First-principles data

Task: estimate the HSE06 result for ordered YSc4Al0.5Ga0.5N6 [Cm, #8].
Answer: formation energy referenced to the P3m1 phases of YSc4GaN6 and YSc4AlN6 0.182 meV per atom